{"formula": "tetragonal zircon BiVO4", "sg": "I41/amd", "case": "Re substituting for Bi, 1 in 6", "xc": "GGA-PBEsol", "total magnetic moment per cell [μ_B]": 2, "largest on-site spin moment [μ_B]": 1.442}
{"formula": "HfS3", "sg": "P21/m, monoclinic", "case": "Lu atom occupying a Hf lattice site (Lu(Hf)), 1 in every 8 substituted", "xc": "TASK", "remark": "doubtful: the moment doesn't fit the electron count, so bands are partly filled on this k-mesh", "total magnetic moment per cell [μ_B]": 0.897, "largest on-site spin moment [μ_B]": 0.079}
{"formula": "RbFeS2", "sg": "C2/m, monoclinic", "case": "Br atom occupying a S lattice site (Br(S)) (2-fold site), 1 in every 20 substituted", "xc": "r²SCAN", "remark": "doubtful: the cell isn't fully relaxed", "total magnetic moment per cell [μ_B]": 1, "largest on-site spin moment [μ_B]": 3.413}
{"formula": "K2CdSnS4", "sg": "C2, monoclinic", "case": "I atom occupying a S lattice site (I(S)) (site 2 of 2), dopant: I, 4.17%", "xc": "GGA-PBEsol", "total magnetic moment per cell [μ_B]": 1, "largest on-site spin moment [μ_B]": 0.176}
{"formula": "GeNO2", "sg": "Pm, monoclinic", "case": "neutral Ge vacancy defect (Vac(Ge)) (site 1 of 2), 32 atoms per supercell", "xc": "AK13", "total magnetic moment per cell [μ_B]": 4, "largest on-site spin moment [μ_B]": 0.892}
{"formula": "hexagonal perovskite Ba5Ta4O15", "case": "Y atom occupying a Ba lattice site (Y(Ba)) (site 1 of 3), 1 in every 5 substituted", "xc": "EV93", "remark": "doubtful: the moment doesn't fit the electron count, so bands are partly filled on this k-mesh", "total magnetic moment per cell [μ_B]": 0.875, "largest on-site spin moment [μ_B]": 0.318}
{"formula": "Mg5MnS6", "sg": "C2/m, monoclinic", "case": "Se atom occupying a S lattice site (Se(S)) (site 1 of 2), dopant: Se, 16.7%", "xc": "mTASK", "total magnetic moment per cell [μ_B]": 5.001, "largest on-site spin moment [μ_B]": 4.622}
{"formula": "CaGeO3 perovskite", "sg": "Pnma, orthorhombic", "case": "Zn atom occupying a Ge lattice site (Zn(Ge)), 1 in every 8 substituted", "xc": "r²SCAN", "total magnetic moment per cell [μ_B]": 2, "largest on-site spin moment [μ_B]": 0.182}
{"formula": "Cu2HgSnS2Se2", "sg": "Fmm2, orthorhombic", "case": "Cl atom occupying a Se lattice site (Cl(Se)), dopant: Cl, 25%", "xc": "PBEsol+D3(BJ)", "remark": "doubtful: the moment doesn't fit the electron count, so bands are partly filled on this k-mesh", "total magnetic moment per cell [μ_B]": 0.847, "largest on-site spin moment [μ_B]": 0.162}
{"formula": "alpha-cristobalite GeO2", "case": "P atom occupying an O lattice site (P(O)), 1 in every 16 substituted", "xc": "r²SCAN+rVV10", "total magnetic moment per cell [μ_B]": 1, "largest on-site spin moment [μ_B]": 0.474}
{"formula": "RbNaO", "sg": "P4/nmm, tetragonal", "case": "neutral Rb vacancy defect (Vac(Rb)), 24 atoms per supercell", "xc": "r²SCAN", "total magnetic moment per cell [μ_B]": 1, "largest on-site spin moment [μ_B]": 0.155}
{"formula": "Ga2Al2P3Sb", "sg": "C2", "case": "neutral P-on-Al antisite, 32-atom cell", "xc": "GGA-PBEsol", "remark": "doubtful", "total magnetic moment per cell [μ_B]": 0.331, "largest on-site spin moment [μ_B]": 0.038}
{"formula": "MgPt2Ni", "sg": "P4/mmm", "case": "neutral Ni vacancy, 32-atom cell", "xc": "GGA-PBEsol", "remark": "doubtful", "total magnetic moment per cell [μ_B]": 5.303}
{"formula": "ordered In0.6Al0.4P0.8Sb0.2", "sg": "Cm, monoclinic", "case": "neutral In vacancy defect (Vac(In)) (site 3 of 3), 30 atoms per supercell", "xc": "r²SCAN+rVV10", "remark": "doubtful", "total magnetic moment per cell [μ_B]": 1.022}
{"formula": "Ca6Sn2O", "sg": "Fm-3m", "case": "Mn substituting for Sn, 1 in 8", "xc": "r²SCAN", "remark": "doubtful: the moment doesn't fit the electron count, so bands are partly filled on this k-mesh", "total magnetic moment per cell [μ_B]": 5.5, "largest on-site spin moment [μ_B]": 5.140}
{"formula": "ordered Cd0.5Zn0.5I2", "sg": "P-4m2, tetragonal", "case": "Cu atom occupying a Zn lattice site (Cu(Zn)), 1 in every 4 substituted", "xc": "GGA-PBEsol", "remark": "doubtful", "total magnetic moment per cell [μ_B]": 0.333, "largest on-site spin moment [μ_B]": 0.117}